Simulation summary

| Crystal | Symmetry | Case | Functional | Remark | Result |
|---|---|---|---|---|---|
| amorphous In-Zn oxide (In:Zn = 1:5) | - | O atom (bonded to 2 In and 2 Zn; 3.66 Å from the defect) at interstitial H (charge -1; as a hydroxyl; nearest metals Zn at 2.5 Å, Zn at 2.5 Å, Zn at 2.5 Å, Zn at 2.6 Å and Zn at 3.1 Å) | HSE06 on r²SCAN geometries | such values missed their lab check; a learned potential made the glass; it may ionize in a larger cell; metals trap two of the electrons, and in HSE06 such forms are almost never as stable as charge +1 | ¹⁷O NMR quadrupolar coupling parameter C_Q 2.66 MHz |
| monoclinic Ga2O3 | - | Re_Ga, charge +3, spin 1/2, on the Ga site with 6 O at a mean 2.00 Å, about Cs symmetry, nucleus: O with 1 Re at 1.89 Å and 2 Ga at 1.96 Å, 1.89 Å from the atom with the most spin | DD-PBE0 on HSE06 geometries | - | isotropic part of the ¹⁷O hyperfine tensor 2.52 MHz; axial component of the ¹⁷O hyperfine tensor, (A∥ − A_iso)/2 2.41 MHz; nuclear quadrupole coupling constant of ¹⁷O 3.40 MHz; net spin within the atom's Voronoi cell -0.013 electrons |
| bond cleavage in SiH3CH3* yielding SiH2CH3* and H* on the Ni/Si-terminated (111) facet of NiSi decorated with Si adatoms at 2.6 nm⁻² | - | A = 1.16 nm² | harmonic transition-state theory on optB88-vdW//rev-vdW-DF2 | the same calculation in rev-vdW-DF2 missed its lab check on clean surfaces' barriers | lg(k_fwd/s⁻¹) at 200 °C 7.4; lg(k_fwd/s⁻¹) at 300 °C 8.0; lg(k_fwd/s⁻¹) at 400 °C 8.4; base-10 logarithm of the per-site reverse rate constant in s⁻¹ at 300 °C and unit coverages 2.9; log10 of the reaction probability per incident gas molecule at 300 °C -3.5 |
| α-cristobalite SiO2(101) surface with 4.9 single silanol groups per nm² | - | band of the antisymmetric N-C stretch of CH3 bonded to N (mixed with the rock of CH3 bonded to N; 3 modes per cell) at the reacting site after the step Hf-O-H* + Zr(NMe2)4 → Hf-O-Zr(NMe2)3* + HNMe2 (earlier: HfCl4 binds at O-H and loses Cl as HCl, then H2O replaces the grafted group's Cl with OH, releasing HCl (three times)), simulation cell of 1.6 nm² | r²SCAN+rVV10 | such values missed their lab check in r2SCAN+rVV10; the product may have lower forms | harmonic wave number of the lowest-energy mode in the band 1142 cm-1; harmonic wavenumber of the highest mode in the band 1180 cm-1 |
| magnesium- and molybdenum-codoped wurtzite GaN, with 6.25% and 2.08% of cation sites occupied, respectively | - | stress-free, single Ga44Mg3MoN48 special quasirandom structure, lowest-barrier path found without constraints for polarization reversal in 48 formula units | r²SCAN+rVV10 | - | cell volume per cation at the saddle point 23.44 Å³; axial ratio c/a of the saddle-point configuration 1.641; calculated electronic band gap (at the transition state) 1.3 eV |
| zinc-blende SiGe | - | Fe_Si, an ordered alloy, charge 0, spin 2, about C3v symmetry, nucleus: Ge with 4 Si at 2.39 to 2.40 Å, 6.06 Å from the atom with the most spin, mean of 6 alike | r²SCAN on HSE06 geometries | a mean over unlike nuclei or directions; the isotropic part lacks core polarization | isotropic ⁷³Ge hyperfine constant -1.59 MHz; ⁷³Ge dipolar hyperfine constant T (A∥ = a_iso + 2T) -0.28 MHz |
| the gas-phase ion-pair formation e⁻ + Sb(OH)(OiPr)2 → Sb(OH)(OiPr)⁻ + OiPr⁺ (rearranged) + e⁻ | - | - | r²SCAN-D4//ωB97X-D3(BJ) | not checked against measurements | thermodynamic energy threshold E_thr at 0 K 7.81 eV |
| CCCH2CH2C(O)O/Ir(100) | - | - | RPBE//rev-vdW-DF2 | the same calculation in rev-vdW-DF2 missed its lab check | E_form (ref. CH4(g), H2O(g), H2(g)) 6.65 eV |
| reaction Rh(acac)(cod)* → Rh(cyclo[CCH2CH2CHCHCH2CH2CH])(acac)* + H* on Rh(211) precovered with 11.2 B per nm² | - | 1.78 nm² cell, acac: acetylacetonate, cod: 1,5-cyclooctadiene | harmonic transition-state theory on r²SCAN+rVV10//rev-vdW-DF2 | the same calculation in rev-vdW-DF2 missed its lab check on clean surfaces' barriers; the surface itself rearranges; the slab's lower magnetic state isn't used; may be too fast, as any rise to the separated fragments isn't counted | lg(k_fwd/s⁻¹) at 200 °C 9.3; lg(k_fwd/s⁻¹) at 300 °C 9.9; lg(k_fwd/s⁻¹) at 400 °C 10.4 |
| reaction RuF5* → RuF4* + F* on Ru/Si-terminated CsCl-type RuSi(110) precovered with 10.3 F per nm² | - | A = 0.97 nm² | harmonic transition-state theory on r²SCAN+rVV10//rev-vdW-DF2 | the same calculation in rev-vdW-DF2 missed its lab check on clean surfaces' barriers; the surface itself rearranges; the layer rearranges into a lower form than its reference; an adsorbed state may be short-lived; the layer has a lower arrangement that the search missed; counts from the reactant's rearranged layer; the top may be too high, as its layer is in a higher form than the reactant's; the search may have missed a lower arrangement of the layer; may include a further rebuilding of the surface; the layer is metastable; no saddle was found on the path; may be too fast, as any rise to the separated fragments isn't counted | lg(k_fwd/s⁻¹) at 200 °C 9.9; lg(k_fwd/s⁻¹) at 300 °C 10.6; lg(k_fwd/s⁻¹) at 400 °C 11.2 |
| reaction of MoI4 with HCOOH to form Mo(HCOO)I3 and HI in the gas phase | - | - | ωB97M-V//ωB97X-D3(BJ) | - | κ_Eck at 100 °C for the highest-lying TS 1; κ_Eck at 200 °C for the highest-lying TS 1; κ_Eck at 300 °C for the highest-lying TS 1; κ_Eck at 400 °C for the highest-lying TS 1 |
| NbN | P-6m2 | Zr on Nb's site, rich limits set by the pure elements or spontaneous vacancies, ignoring other compounds | DFT (r2SCAN) | not checked against measurements | solution energy of Zr under Nb-rich conditions, relative to bulk Zr -0.26 eV; solution energy of Zr under N-rich conditions, relative to bulk Zr -2.92 eV |
| indium zinc oxide (amorphous, 1 In per 1 Zn) | - | O atom (bonded to 3 In; to 4 In without the defect; 2.03 Å from the defect) at an O vacancy holding two H (charge 0; as two H on metals; the missing O was bonded to 3 In; nearest metals In at 1.9 Å, In at 2.3 Å, In at 2.4 Å, Zn at 3.2 Å and Zn at 3.3 Å) | HSE06 on r²SCAN geometries | such values missed their lab check; a learned potential made the glass; includes a lasting rearrangement of the glass | ¹⁷O NMR quadrupolar coupling parameter C_Q 6.35 MHz |
| h-BN | - | O_N–C_N center, at the measured lattice, charge +1, spin 1/2, about Cs symmetry, nucleus: B with 2 N at 1.43 to 1.44 Å and 1 C at 1.51 Å, 1.51 Å from the atom with the most spin | hybrid DFT (HSE06) | - | boron-11 quadrupole coupling constant (QCC) 4.13 MHz; EFG asymmetry parameter η 0.23; net spin within the atom's Voronoi cell 0.028 electrons; s contribution to the site's PAW-sphere spin magnetisation -0.004 electrons; N_p↑ − N_p↓ in the atom's PAW sphere 0.001 electrons |
| Cl on O's site in amorphous In-Ga-Zn oxide (In:Ga:Zn = 1:3:2) | - | at an O site originally bonded to Ga at 1.79 Å, Zn at 1.94 Å, Zn at 2.10 Å, In at 2.41 Å | HSE06 (relaxed in HSE06) | a learned potential made the glass; not checked against measurements; one site in one model; includes a lasting rearrangement of the glass | V_O filling energy per ½Cl2 (charge 0 vacant, +1 occupied, ε_F at the CBM, negative if energy is released) -0.33 eV |
| bare TiN(100) | - | surface N atom (bonded to 5 Ti, and to Ni of the adsorbate; 0.1 Å below the adsorbate-free surface's top heavy atom) beside reacted NiCp2 (split into C5H5Ni (on N) and C5H5 (on Ti)), coverage 0.86 per nm² | r²SCAN+rVV10 | other products may be lower | shortest N–Ti bond 2.02 angstrom; max. N-Ti bond distance 2.17 angstrom; N(surface)-Ni(adsorbate) bond distance 1.81 angstrom |
| fluorine-terminated m-HfO2(001) with a bridging F density of 7.6 nm⁻² | - | F atom (bonded to Hf of the surface) of reacted SiF4 (split into F3Si (on Hf and O) and F (on Hf)), surface concentration Γ = 0.95 nm⁻² | r²SCAN ΔSCF on r²SCAN+rVV10 geometries | its lab check passed, but had no case like this; one of several forms of this termination; the surface is metastable, as it has a lower form; other products may be lower | F 1s BE (vs. E_vac of the adsorbate-free surface, one-point calibration to experiment) 689.89 eV |
| gallium zinc oxide (amorphous, 1 Ga per 1 Zn) | - | O atom (bonded to 2 Ga and 1 Zn at 1.87 to 1.96 Å), pristine, quenched model 7 | r²SCAN with semicore states | such values missed their lab check; a learned potential made the glass | ¹⁷O NMR quadrupolar coupling parameter C_Q 6.42 MHz |
| amorphous mixed oxide of indium, gallium and zinc in the atomic proportions 2:1:2 | - | O atom (bonded to 1 In, 1 Ga and 1 Zn at 1.80 to 2.10 Å), pristine, quenched model 6 | r²SCAN with semicore states | such values missed their lab check; a learned potential made the glass | ¹⁷O NMR quadrupolar coupling parameter C_Q 4.67 MHz |
| the reaction CuCl* → Cu* + Cl* on Al-terminated θ-CuAl2(001) precovered with 6.2 C2H5 per nm² | - | 1.46 nm² cell | harmonic transition-state theory on rev-vdW-DF2 | this method missed its lab check on clean surfaces' barriers; the surface itself rearranges; the layer rearranges into a lower form than its reference; an adsorbed atom has sunk below the surface; the layer has a lower arrangement that the search missed | base-10 logarithm of the per-site reverse rate constant in s⁻¹ at 300 °C and unit coverages 1.9 |
| amorphous mixed oxide of indium, gallium and zinc in the atomic proportions 3:2:1 | - | Ga atom (bonded to 5 O at 1.82 to 2.06 Å), pristine, quenched model 4 | LAK on r²SCAN geometries | such values missed their lab check; a learned potential made the glass | NQCC C_Q for Ga-71 -14.1 MHz |
| a bilayer of boron phosphide on WSSe (S-W-Se from the bottom) in AbA Cb stacking | - | sites lettered from the bottom, anions in capitals, strained to a common lattice | optB86b-vdW | not checked against measurements; sensitive to the choice of valence shells | ΔE relative to AbA Ba stacking -23.63 meV per unit cell; interlayer separation measured between the facing planes of atoms 3.389 angstrom |
| surface-bound CH2CHCHCH2 on (10-11)-oriented hexagonal MoSi2 with silicon termination | - | - | rev-vdW-DF2 | - | change in zero-point energy upon adsorption 0.06 eV; net charge of the adsorbed species by Bader analysis -1.10 e; ΔΦ_ads at an area of 1.07 nm² per adsorbate -0.42 eV; highest harmonic wavenumber of the adsorbate 3076 cm-1 |
| gaseous VH(NHMe)3⁻ | - | triplet, anion of: hydridotris(methylamido)vanadium | ωB97X-D3(BJ) | - | V(center)–H(ligand) distance 1.756 angstrom; shortest central atom–ligand distance d(V–N) 1.934 angstrom; maximum centre-to-ligand V–N distance 1.953 angstrom; smallest H–V–N bond angle 99 °; max. bond angle H-V-N 122 °; N-V-N bond angle (min.) 106 ° |
| silicon dangling bond with two N neighbors and one O neighbor, near the interface between Si(001) and Si4O5N2 | - | 4.1 Å into the amorphous Si4O5N2 from interface 1, total charge 0, reaction: Si-H + HCl → Si-Cl + H2 | HISS | one path at one site in one model; not checked against measurements | forward reaction barrier 0.79 eV; reverse activation energy 0.68 eV; reaction energy ΔE_r (E_FS − E_IS) 0.11 eV |
| N_O defect near the interface between amorphous SiO2 and the amorphous InGaZnO4 beneath it | - | 1.3 angstroms inside the InGaZnO4 (amorphous) from interface 1 | TASK | one site in one model; the glass itself may hold the carrier; includes a wider rearrangement of the stack; a lower state of another sort isn't counted; an unsure charge correction; its depth differs with its charge; the same calculation in HSE06 missed its lab check | Fermi level above the amorphous InGaZnO4 VBM at which charge states +5 and +3 have equal formation energy 0.93 eV |
| cubic GaAs | - | As_i, total spin moment of 0 μB in the +1 charge state and 1 μB in the 0 charge state, with a metastable structure in the 0 charge state | HISS | such values missed their lab check | vertical photoionization energy for electron emission from charge state 0 1.38 eV; vertical emission energy for radiative capture of a hole by the defect in charge state 0 0.33 eV |
| one Zr atom on a free-standing pristine HfSe2 monolayer with the octahedral 1T structure | - | where the atom settles on the sheet | r²SCAN+rVV10 | - | QTAIM charge of Zr 1.32 e; Hirshfeld moment on Zr 0.59 μB; total magnetic moment 2 μB; minimum Zr–Se separation 2.53 angstrom; minimum Zr–Hf separation 3.25 angstrom |
| gallium zinc oxide (amorphous, 5 Ga per 1 Zn) | - | interstitial H (charge 0; as unbonded H; nearest metals Zn at 2.4 Å, Ga at 2.6 Å, Ga at 2.7 Å, Ga at 2.7 Å and Ga at 2.8 Å) | LAK on r²SCAN geometries | not checked against measurements; a learned potential made the glass; this form is never the stable one in HSE06 | In, Ga and H hyperfine-induced ESR width (SD of the full spectrum about its centre) 22.7 mT; standard deviation of the complete electron paramagnetic resonance line shape from hyperfine coupling to all indium, gallium and hydrogen nuclei but the single largest contributor 3.0 mT; participation ratio (PR) of the spin density as a fraction of a roughly 170-atom cell 0.018 |
| bare zinc-blende ZnS(110) | - | N atom (bonded to 2 H and C, and to Zn of the surface; donating an H bond to S) of intact adsorbed aniline, surface concentration Γ = 0.82 nm⁻² | PBEsol ΔSCF on r²SCAN+rVV10 geometries | not checked against measurements | ΔBE(N 1s) vs. N bonded to 2 H and C in C6H5NH2(g) 0.29 eV |
| first transition state in the aqueous cleavage of the Hf-O bond of Hf(OH)3-OSi(OH)3 (a cluster model of a silicate of Hf) by F⁻ | - | 3 further explicit waters, etchant at 1 mol/L, a path on which the metal first binds the new group; at this point: Hf-F forms | ωB97M-V/SMD//B3LYP-D4 | - | Wiberg bond order (WBO) of the hafnium–oxygen bond to the leaving group 0.66; WBI(Hf–F, forming) 0.12 |
| surface reaction N2H4(ads) → 2 NH2(ads) on Mo(321) with 2.4 preadsorbed Cp ligands per nm² | - | A = 1.67 nm² | RPBE//rev-vdW-DF2 | the layer has a lower arrangement that the search missed | reaction barrier measured from the adsorbed reactant 0.41 eV |